According to HSE06 on r2SCAN geometries, an H atom (neighbours In at 1.78 Å (which has 3 O), In at 2.14 Å (5 O); nearest O at 2.66 and 2.81 Å) at an O vacancy holding two H (charge 0; as two H on metals; the missing O was bonded to 3 In and 1 Zn; nearest metals In at 2.1 Å, In at 2.3 Å, Zn at 2.3 Å, In at 2.4 Å and Zn at 2.9 Å) in amorphous InGaZnO4 (remark: such values missed their lab check, which had only other elements; a learned potential made the glass; includes a lasting rearrangement of the glass) has a C_Q(²H) of 0.060 MHz and an EFG asymmetry parameter η of 0.16.